ordered Ba$_{0.75}$Ca$_{0.25}$ (space group P$\bar{6}$m2, no. 187), (11$\bar{2}$0) surface plane, 4.2 Å film
functional: HSE
calculated electronic band gap: 0.00 eV

KInAu$_{2}$I$_{4}$ (space group I222, no. 23)
functional: GW (G₀W₀@PBE)
remark: doubtful: the step to a band edge, which was taken from another method's bands, may not hold here
calculated electronic band gap: 3.45 eV

HfNb$_{6}$Mo$_{2}$, (001)-oriented slab, about 9 Å thick (on the ordered crystal's own axes), with V for the outermost Nb
functional: HSEsol+SOC
calculated electronic band gap: 0.00 eV

Ge$_{2}$C (space group I$\bar{4}$m2, no. 119)
functional: GGA-PBEsol
calculated electronic band gap: 0.00 eV

In$_{3}$Se$_{4}$ (space group C2/m, no. 12), (010) surface plane, 9.9 Å film
functional: HSE
remark: doubtful: a missing or small moment may come from starting with too little spin, or none
calculated electronic band gap: 0.00 eV
experiment: In3Se4 (phase not stated): optical gap = 0.55 eV (approximate, self-doped n-type)

MgZnSSe (space group Cm, no. 8)
functional: AM05
calculated electronic band gap: 2.18 eV

Sc4Pd2CuIn (space group R-3m), (10-10) surface, 6.8 Å film
functional: HSE
calculated electronic band gap: 0.00 eV

MgLaZnIn (space group F$\bar{4}$3m, no. 216), (110) surface plane, 10.2 Å film
functional: GGA-PBEsol
calculated electronic band gap: 0.00 eV

SrPtAs, (11-20) film, about 11 Å thick (on the ordered crystal's own axes), with Ca for the outermost Sr
functional: HISS+SOC
calculated electronic band gap: 0.00 eV

V$_{5}$Ga$_{3}$ (space group I$\bar{4}$m2, no. 119), (100) surface plane, 7.3 Å film
functional: HSE
calculated electronic band gap: 0.00 eV

NbSiBi (space group P4/nmm)
functional: HSE
calculated electronic band gap: 0.00 eV

W$_{2}$Mo$_{8}$Cr (space group C2/m, no. 12), (001) surface plane, 13.4 Å film
functional: GGA-PBEsol
calculated electronic band gap: 0.00 eV